DFT results

At the r²SCAN level, BaRh2Ga3 (Cmcm) shows a mean Bader charge (Ba) of 1.19 e, a mean Bader charge (Rh) of -0.82 e and a mean Bader charge (Ga) of 0.15 e.
According to r2SCAN+rVV10, monoclinic Tl2PaI4Br2 (C2/m, monoclinic) has a mean Bader basin volume (Tl) of 35.3 Å³, a mean Bader basin volume (Pa) of 21.5 Å³, a mean Bader basin volume (I) of 47.0 Å³ and a mean Bader basin volume (Br) of 39.1 Å³.
At the r²SCAN level, tetragonal La2MgPt4Sb3 (P-4m2, tetragonal) shows an absorption of a small sphere in water (400 to 700 nm) of 17 μm²/μm³ and an absorption of a small sphere in water (700 to 1350 nm) of 8.0 μm²/μm³.
At the r²SCAN level, La3ScIn12 (P4/mmm) shows a plasma frequency of 5.03 eV, a rms Fermi velocity of 6.82 ×10⁵ m/s, a resistivity times mean free path of 14.6 ×10⁻¹⁶ Ω m², a lowest plasma frequency of 4.93 eV, a highest plasma frequency of 5.08 eV and a resistivity times mean free path along best axis of 14.3 ×10⁻¹⁶ Ω m².
At the r2SCAN+U level, monoclinic Rb2TlNpBr6 (P21/c, monoclinic) shows a nearest neighbours (Np–Br) of 2.90 Å, a nearest neighbours (Tl–Br) of 3.27 Å and a nearest neighbours (Rb–Br) of 3.44 Å.
At the r²SCAN level, tetragonal Zr2O (P42/mnm, tetragonal) shows an interband ε2 (0.5 eV) of 21, an interband ε2 (0.75 eV) of 22, an interband ε2 (1 eV) of 22, an interband ε2 (1.25 eV) of 17, an interband ε2 (1.5 eV) of 13 and an interband ε2 (2 eV) of 18.
At the r2SCAN+rVV10 level, monoclinic FrTiTe2 (C2/c, monoclinic) shows a hole mass (at 2° from c) of 3.4 m_e and a hole mass (at 2° from the normal to the bc plane) of 10 m_e.
At the r²SCAN level, Sr2Cu3SnGe4 (P-4m2) shows an energy of formation of -0.33 eV/atom.